4H-silicon carbide, (Al_Si–Va_C) defect complex, at the h site of C and the k site of Si, spin moment 1 μB in charge state 0 and 0 μB in charge state -1 / HISS (remark: the spin is unsure; this method missed its lab check) / ε(-/0) − Ev 2.84 eV / Ec − ε(-/0) 0.84 eV
gaseous Sn(CH3)3(NH2) / ωB97X-D3(BJ) / dipole moment 1.21 D
h-boron nitride [#194], N_B center, total magnetization (μB): 0 for q = 0, 1 for q = -1 / HSE (remark: a lower electronic state was found; the same atoms are lower as another defect; such energies were too low in their lab check) / E_opt (vertical), electron photoionization to the conduction band from charge -1 2.68 eV / vertical emission energy for radiative capture of a hole by the defect in charge state -1 2.87 eV
SrF2 [Fm-3m], fluorite-type structure, in shear on (111) along [11-2], other stresses relaxed / RPBE / true shear stress at a shear strain of 21% 5.50 GPa / true shear stress at a shear strain of 23.2% 5.62 GPa
originally bare VN(100) in which 3.0 N per nm² were replaced by 3 Cl apiece, reaction N(surface) + 3 HCl(g) → 3 Cl(surface) + NH3(g), 0.67 nm^2 surface supercell / r2SCAN+rVV10 (remark: not checked against measurements; a rebuilt layer, which a real surface needn't reach; its electronic state is in doubt) / mean energy of reaction for building up this coverage from zero -3.06 eV / mean differential reaction energy over the coverage step from 1.5 per nm² to this coverage -3.17 eV
Cu [Fm-3m], adsorbed atomic I on the (111) surface, unreconstructed, with the B step (close-packed, with a triangular microfacet), on the vicinal (332) surface with terraces 11.7 Å wide, one I per 7.6 Å of step, with I at the step, bonded to 2 Cu of the step's edge, 2 Cu of the terrace and 1 Cu of the step's foot / GGA-PBEsol / z − z(unrelaxed step edge) 0.45 Å / in-plane offset Δx from the unrelaxed step edge in the step-down direction 2.22 Å / minimum I-Cu distance 2.66 Å
gas-phase dissociative electron attachment e⁻ + Mg(NH2)(NHtBu) → Mg(NH2) + NHtBu⁻ / PBE0-D3(BJ)//ωB97X-D3(BJ) (remark: not checked against measurements) / thermochemical reaction threshold ΔE(0 K) 2.51 eV
gaseous Ru(vtms)(CO)4⁺, doublet, cation of: tetracarbonyl(vinyltrimethylsilane)ruthenium / ωB97X-D3(BJ) / minimum Hirshfeld spin population of an individual coordinated CO 0.06 / highest spin population of a single coordinated CO from Hirshfeld analysis 0.08